DFT results

r2SCAN predicts that an O atom (bonded to 1 In and 3 Zn; 2.88 Å from the defect) at interstitial H (charge -1; as H on metal; nearest metals Zn at 1.6 Å, Zn at 1.7 Å, In at 3.3 Å, Zn at 3.4 Å and Zn at 3.4 Å) in low-density amorphous structure of InGaZnO$_{4}$ at 5.24 grams per cubic centimetre (remark: not checked against measurements; a learned potential made the glass; usually not the lowest form at this charge; without the cell's charged background, about 0.2 eV higher per unit of positive charge; with the core hole its sign may differ) has an O 1s binding energy shift in the initial-state approximation, relative to the O mean in the pristine film of 0.22 eV and an initial-state O 1s core-level binding energy shift relative to the same atom in the defect-free structure of -0.04 eV.